Computed values

adsorbed CH$_4$ on clean In$_{0.5}$Ga$_{0.5}$As(110), coverage 0.69 per nm², intact
functional: r2SCAN+rVV10
remark: this method missed its lab check; the alloy is an ordered stand-in
E$_{slab}$+ads − E$_{slab}$ − E$_{ads}$,free: -0.22 eV